PBE+D3(BJ) gives 1T-titanium diselenide (P = 1 GPa) a relative change in volume ΔV/V0 of -2.144 %.